Calculated properties

Compound	Space group	Method	Remark	Energy of mixing ΔE_mix (reference states: GaSe and GaS, both in space group P63/mmc) [meV per atom]
monoclinic Ga8SeS7	No. 8	vdW-DF2	doubtful: it includes the strain energy of another functional's geometry	3.738
Ga4Se3S	Cm	vdW-DF2	doubtful: it includes the strain energy of another functional's geometry	5.953